Computed values

| Formula | System | Functional | Remark | Result |
|---|---|---|---|---|
| CH2NH* → CH2* + NH* over the Si-terminated (011) facet of IrSi (b < a < c) | - | r2SCAN+rVV10//rev-vdW-DF2 | not checked against measurements | reaction energy with each species adsorbed separately 0.32 eV |
| clean (110) facet of Mo | reaction Mo(NtBu)2(NMe2)2 → Mo(NtBu)(NMe2)2* + NtBu* (Mo(NtBu)2(NMe2)2 = bis(tert-butylimido)bis(dimethylamido)molybdenum) at a full inhibitor layer of pyridine (bound by pyridine → C5H4N* + ½ H2; 4.6 per nm²), lateral cell area: 1.54 nm² | r2SCAN+rVV10 | not checked against measurements; from a constrained structure, not a true saddle; the inhibitors move aside, over an unknown barrier | ETS relative to the separated reactants 8.23 eV; activation barrier from the adsorbed state 9.01 eV; ETS(inhibited) − ETS(uninhibited), each at its best site 13.06 eV |
| Mg-substituted polar orthorhombic Hf0.5Zr0.5O2 with Mg on 3.12% of cation sites and 1.56% of the O sites vacant to compensate it | (111) epitaxial film, +1% biaxial strain, alloy modeled by one Zr16Hf15MgO63 SQS | DFT-r2SCAN | not checked against measurements | εr^S (static, mean) 24.8; through-thickness static dielectric constant at fixed strain 24.1; one third of the trace of the optical dielectric tensor 4.80; static dielectric constant for E ∥ a (long axis), clamped cell 20.8; low-frequency dielectric constant along [010], clamped cell 26.7; static dielectric constant along the polar c axis at fixed strain 26.8 |
| the gas-phase dissociative ionization e⁻ + SiMe(NH2)2 → SiMe(NH2)⁺ + NH2 + 2 e⁻ | - | r2SCAN-D4//ωB97X-D3(BJ) | not checked against measurements | 0 K thermochemical threshold energy 10.56 eV |
| silicon (Si) | Zn interstitial defect, total magnetic moment 0 μB for q = +2 and 1 μB for q = +1 | DD-r2SCAN + one-dimensional multiphonon theory with HSE06 coupling | other routes probably dominate; such values missed their lab check badly, and real capture can be far faster | hole capture cross-section σp at 300 K via direct multiphonon emission, defect charge q = +1 before capture 1.6e-24 cm² |
| a-SiO2 surface, OH coverage 4.1 nm⁻² | reaction O-H* + Sn(NMe2)4 → O-Sn(NMe2)3* + HNMe2 (first ligand exchange), 1.45 nm² slab cell | ωB97M-V//r2SCAN+rVV10 | not checked against measurements; one patch of a glass that a learned potential made | energy of adsorption before reaction, with negative values for bound states -1.49 eV; energy of the separated products relative to the separated reactants -1.53 eV; energy of the separated products relative to the separated reactants, at the best site found -1.61 eV; reaction energy from separated reactants to adsorbed products, before desorption -1.97 eV; desorption energy of the gaseous product 0.44 eV |
| dissociative ionization of gas-phase HfCl3(OSiH3) by electron impact to give HfCl2(OSiH3)⁺ + Cl + 2e⁻ | - | r2SCAN-D4//ωB97X-D3(BJ) | not checked against measurements | 0 K thermochemical threshold energy 12.58 eV |
| amorphous InGaZnO4 of low density (5.53 g/cm³) | O atom (bonded to 1 In and 2 Ga; to 2 In and 1 Ga without the defect; 3.05 Å from the defect) at interstitial H (charge -1; as a hydroxyl; nearest metals In at 2.5 Å, Ga at 2.5 Å, Ga at 2.6 Å, Zn at 2.6 Å and In at 3.1 Å) | DFT-r2SCAN | such values missed their lab check; a learned potential made the glass; metals trap two of the electrons, and in HSE06 such forms are almost never as stable as charge +1; includes a lasting rearrangement of the glass | ¹⁷O C_Q 5.73 MHz; asymmetry ηQ of the quadrupole coupling tensor 0.26 |
| uncovered (111) face of iridium | Cl atom (in Cl2Ti; bonded to Ti) of the adsorbed product of the step TiCl3* → TiCl2* + Cl* (earlier: TiCl4 dissociates at its bond to Cl), adsorption density 0.98 nm⁻² | r2SCAN on r2SCAN+rVV10 geometries | the product may have lower forms | Q_Bader of Cl (ground state) -0.60 e; Bader charge of Cl with the core hole (hole charge included) 0.03 e; ΔN_Bader of the adsorbate (core-hole state minus ground state, overestimates charge transfer) 0.67 |
| copper (Cu) | v_Cu-mediated Nb_Cu diffusion, path: the lowest for long-range travel | DFT-r2SCAN | - | diffusion energy barrier 0.73 eV |
| IrF2* + H* → IrF* + HF* step on the (110) surface of IrAl with mixed Al/Ir termination | - | optB88-vdW//rev-vdW-DF2 | this method puts whole depositions too far uphill | reaction energy with each species adsorbed separately 0.59 eV |
| CO2 precursor or reactant on a fluorinated monoclinic ZrO2(-111) surface with 18.0 fluorine atoms per nm² | molecular adsorption, coverage 0.75 nm⁻² | ωB97M-V//r2SCAN+rVV10 | not checked against measurements; the surface is metastable, as it has a lower form | electronic adsorption energy ΔE_ads, exothermic negative -0.40 eV |
| C occupying a single Ru vacancy in CsCl-type RuSi, 0.2 Å below the mixed Ru–Si termination of the (110) surface | structural relaxation displaces carbon from the site | rev-vdW-DF2 | - | height of C relative to the top atomic plane of the clean surface -0.06 angstrom; off-center displacement of C 2.15 angstrom; d_min(C–Si) 1.80 angstrom; d_min(C–Ru) 2.12 angstrom; C Bader charge -1.75 e; largest host-lattice atomic displacement u_max 0.37 angstrom |
| neutral Rb atom interacting with a neutral In atom in vacuum | lowest electronic state found, head-on collision, vs. center-of-mass energy | scalar-relativistic r2SCAN | not checked against measurements | distance of closest approach r0 at E = 1 eV 2.453 angstrom; distance of closest approach r0 at E = 3 eV 2.189 angstrom; distance of closest approach r0 at E = 10 eV 1.842 angstrom; distance of closest approach r0 at E = 30 eV 1.522 angstrom; distance of closest approach r0 at E = 100 eV 1.191 angstrom; distance of closest approach r0 at E = 300 eV 0.929 angstrom |
| gaseous Hf(CH2tBu)Cl3 | name: trichloro(neopentyl)hafnium | ωB97M-V//ωB97X-D3(BJ) | not checked against measurements | vertical IP 9.72 eV; adiabatic IE with rearrangement upon ionization 8.81 eV; vertical electron affinity (VEA) 0.28 eV; adiabatic electron affinity EA_ad 0.81 eV; VDE of the anion 1.81 eV |
| SiO2/Si3N4 interface | Si atom (bonded to 4 O at 1.58 to 1.62 Å; 4.8 Å into the amorphous SiO2 from the interface) in a stack | HSE06 ΔSCF | atoms' shifts narrowly missed their lab check; one small model of the interface; the frozen core made Si's shifts 12% too large in test molecules; includes this model's interface dipole | Si 2p CLS vs. mean BE inside a-Si3N4 1.31 eV |